Computed values

[transition-state theory on rev-vdW-DF2//r²SCAN+rVV10 (no better than guessing on published processes)] clean ruthenium (0001) versus OH-terminated amorphous HfO2 (6.7 OH/nm²), initial uptake of tricarbonyl(trimethylenemethane)ruthenium after the inhibitor acetylacetone (enol) (100 Pa; a full layer wherever it stays), precursor supplied at 10 Pa (remark: this method missed its lab check on sticking probabilities; first steps on ideal surfaces, not a film's selectivity; one patch of a glass that a learned potential made; this approach missed its lab check on selectivity; uptake on Ru(0001) is rough): log10 uptake rate on Ru(0001) minus log10 uptake rate on HfO2 at 150 °C = 16.2, log10 uptake rate on Ru(0001) minus log10 uptake rate on HfO2 at 250 °C = 13.0